Simulation summary

When substitutional W on the Ge site in germanium diselenide (I-42d) (1 in every 10 substituted) is calculated with GW (G₀W₀@r2SCAN) (remark: doubtful), the theoretical widest gap near the Fermi level is 1.246 eV. Measurements on undoped GeSe2 (amorphous) find an optical gap of 2.18 eV (298 K, Tauc gap).